Simulation summary

Compound & Space group & Case & Method & Remark & Result \\
\hline
AlAs₀.₅₀₈P₀.₄₉₂ & F4̄3m & random mixed crystal & HSE06 hybrid DFT & - & calculated E_g^SOC 2.07 eV; smallest direct gap among the calculated k-points 3.45 eV; calculated band-gap bowing 0.23 eV \\
Al₀.₀₅₄B₀.₉₄₆N & P6₃/mmc & random mixed crystal & HSE06 hybrid DFT & The cell didn't keep the structure that is given, since its atoms moved up to 1.0 Å from their sites, so its values are those of a distorted form & calculated E_g^SOC 5.15 eV \\